Simulation summary

## Hf2ON2 (I-42d)
DFT-HSE06 results
calculated direct gap Eg^dir: 2.96 eV

## Br4 Ti1 V1 (#10)
r2SCAN+U+rVV10 results
remark: the magnetic order is undecided
site magnetic moment (max.): 2.58 μB
net magnetization: 0.07 T
ferromagnetic stabilization energy relative to the lowest competing magnetic order: -22 meV per magnetic atom

## Bi1 F6 K2 Na1 (#225)
DFT-r2SCAN results
crystal density: 4.00 g cm⁻³
signed distance to the hull of all other phases (positive above): 63 meV atom⁻¹
cohesive energy of the solid: 3.83 eV atom⁻¹

## Al2 Cs3 H5 (#38)
DFT-HSE06 results
atomic volume: 27.2 Å³/atom

## K1 O8 S2 Sc1 (#12)
PBE0 results
calculated energy gap: 7.34 eV

## Cr1 H5 N2 (#15)
r2SCAN+rVV10 results
calculated direct gap Eg^dir: 2.53 eV

## Ga1 Pt1 (#194)
DFT-r2SCAN results
atomic volume: 16.9 Å³/atom

## RbPtCrF6 (F-43m)
DFT-r2SCAN results
site magnetic moment (max.): 2.50 μB
net magnetization: 0.41 T
ferromagnetic stabilization energy relative to the lowest competing magnetic order: 29.8 meV per magnetic atom